Calculated properties

formula	symmetry	system	functional	remark	result
SnTiSr2O6	No. 87	+1% uniaxial strain along [110]	vdW-DF-C09	-	total energy per atom referenced to zero strain 0.995 meV/atom; applied uniaxial stress (σ > 0 for tension) 2.486 GPa
TiZrSi4	No. 22	+0.8% biaxial strain in the (010) plane	PET-OMat-S (machine-learned potential)	-	total energy per atom referenced to zero strain 2.173 meV/atom; average in-plane stress (tensile positive) 2.708 GPa
alpha-beryllium iodide	-	+1.6% uniaxial strain along [001], other dimensions held	MACE-MPA-0+D3(BJ) (machine-learned potential)	doubtful: a control may not isolate what it is meant to, or may not be quite as described	total energy per atom referenced to zero strain 0.910 meV/atom; applied uniaxial stress (σ > 0 for tension) 0.549 GPa
Mo2S3Se	-	two-dimensional crystal, +1% biaxial strain in its plane	Stillinger-Weber (force field)	-	total energy per atom referenced to zero strain 2.294 meV/atom; average in-plane stress (tensile positive) 1.234 N/m
wurtzite beryllium telluride	-	+1.5% biaxial strain in the (0001) plane	RPBE	-	total energy per atom referenced to zero strain 3.758 meV/atom; average in-plane stress (tensile positive) 1.870 GPa
Pb2TiSnO6	Pmm2	+0.5% biaxial strain in the (001) plane	PBE	-	total energy per atom referenced to zero strain 0.322 meV/atom; average in-plane stress (tensile positive) 0.795 GPa
Sn3SiGe4	No. 156	-2.4% biaxial strain in the (11-20) plane	PBEsol	-	total energy per atom referenced to zero strain 12.34 meV/atom; average in-plane stress (tensile positive) -2.670 GPa
CdCl2	-	sheet, +3% uniaxial strain in its plane, at right angles to a shortest lattice vector, other dimensions held	PBE	-	total energy per atom referenced to zero strain 2.842 meV/atom; in-plane uniaxial stress (+ tensile, − compressive) 0.764 N/m
W2TeO9	No. 65	-3.6% uniaxial strain along [001], other dimensions held	PET-OMat-S (machine-learned potential)	-	total energy per atom referenced to zero strain 37.20 meV/atom; applied uniaxial stress (σ > 0 for tension) -22.89 GPa
PdAg2O2	No. 71	+2.25% shear strain between [010] and [001]	PBEsol	-	total energy per atom referenced to zero strain -0.045 meV/atom; stress in shear -0.026 GPa
Ni5Au2	C2/m	-1% biaxial strain in the (001) plane	MACE-MPA-0 (machine-learned potential)	-	total energy per atom referenced to zero strain 1.819 meV/atom; average in-plane stress (tensile positive) -2.286 GPa
SnRu2Sr3O9	No. 123	+2% biaxial strain in the (110) plane, other dimensions held	MACE-MPA-0 (machine-learned potential)	-	total energy per atom referenced to zero strain 11.10 meV/atom; average in-plane stress (tensile positive) 6.475 GPa
Hg4MgSeTe4	I-4	+0.75% uniaxial strain along [110]	MACE-MPA-0 (machine-learned potential)	-	total energy per atom referenced to zero strain 0.187 meV/atom; applied uniaxial stress (σ > 0 for tension) 0.227 GPa
Sn2GeSeTe2	No. 164	-1.5% biaxial strain in the (10-10) plane	PBE	-	total energy per atom referenced to zero strain 3.812 meV/atom; average in-plane stress (tensile positive) -1.343 GPa
monoclinic gallium(III) oxide	-	+3% uniaxial strain along [010], other dimensions held	PBEsol	-	total energy per atom referenced to zero strain 8.877 meV/atom; applied uniaxial stress (σ > 0 for tension) 9.163 GPa
Bi3SbTe6	No. 160	-1.5% biaxial strain in the (0001) plane	LDA	-	total energy per atom referenced to zero strain 3.264 meV/atom; average in-plane stress (tensile positive) -1.103 GPa
AlCo3	No. 164	-2% uniaxial strain along [11-20]	MACE-MPA-0 (machine-learned potential)	-	total energy per atom referenced to zero strain 3.296 meV/atom; applied uniaxial stress (σ > 0 for tension) -4.640 GPa
AlGa2Sb3	No. 119	+1.5% shear strain between [110] and [001]	optB88-vdW	-	total energy per atom referenced to zero strain 0.667 meV/atom; stress in shear 0.486 GPa
V3TiO8	No. 8	-1.2% biaxial strain in the (001) plane	PET-OMat-S (machine-learned potential)	-	total energy per atom referenced to zero strain 2.900 meV/atom; average in-plane stress (tensile positive) -3.279 GPa
Sn2GeSiO8	No. 10	-1% biaxial strain in the (001) plane	r2SCAN+D3(BJ)	-	total energy per atom referenced to zero strain 2.296 meV/atom; average in-plane stress (tensile positive) -3.553 GPa
β-TaNO	P21/c	+1.6% biaxial strain in the (010) plane, other dimensions held	PET-OMat-S (machine-learned potential)	-	total energy per atom referenced to zero strain 10.03 meV/atom; average in-plane stress (tensile positive) 8.919 GPa
Heusler MnFe2Al	Fm-3m	+0.8% uniaxial strain along [110]	CHGNet 0.3.0 (machine-learned potential)	not the ground state	total energy per atom referenced to zero strain 0.253 meV/atom; applied uniaxial stress (σ > 0 for tension) 0.815 GPa
ZrO2	P42/nmc	-1.5% uniaxial strain along [110]	PBE	-	total energy per atom referenced to zero strain 3.284 meV/atom; applied uniaxial stress (σ > 0 for tension) -5.968 GPa
Ru4IrCu3Al6	Amm2	+1.5% biaxial strain in the (001) plane	PET-MAD-S 1.6 (machine-learned potential)	-	total energy per atom referenced to zero strain 6.319 meV/atom; average in-plane stress (tensile positive) 5.016 GPa
SnGe	No. 216	-1% biaxial strain in the (110) plane	GFN1-xTB (tight binding)	-	total energy per atom referenced to zero strain 1.559 meV/atom; average in-plane stress (tensile positive) -0.921 GPa
Ge13Si	No. 160	-1.5% biaxial strain in the (10-10) plane	Tersoff (force field)	-	total energy per atom referenced to zero strain 5.766 meV/atom; average in-plane stress (tensile positive) -2.806 GPa
ZnCdMg2O4	No. 6	+2% biaxial strain in the (001) plane	SevenNet-l3i5 (machine-learned potential)	-	total energy per atom referenced to zero strain 4.880 meV/atom; average in-plane stress (tensile positive) 2.927 GPa
AuCdSn2	P-3m1	+3% biaxial strain in the (10-10) plane	PET-OMat-S (machine-learned potential)	-	total energy per atom referenced to zero strain 7.789 meV/atom; average in-plane stress (tensile positive) 1.522 GPa
GaCuSi	No. 129	-4.5% biaxial strain in the (001) plane, other dimensions held	PBE	doubtful	total energy per atom referenced to zero strain 42.85 meV/atom
NiPtGeSi	No. 4	-1.5% uniaxial strain along [100]	PET-OMat-S (machine-learned potential)	-	total energy per atom referenced to zero strain 0.976 meV/atom; applied uniaxial stress (σ > 0 for tension) -1.399 GPa
GaInSc2O6	No. 146	+4.5% shear strain between [0001] and [11-20]	PBEsol	-	total energy per atom referenced to zero strain 5.494 meV/atom; stress in shear 3.446 GPa
Al5Ni3CoRu	No. 38	-3% uniaxial strain along [010]	PET-OMat-S (machine-learned potential)	-	total energy per atom referenced to zero strain 7.118 meV/atom; applied uniaxial stress (σ > 0 for tension) -5.916 GPa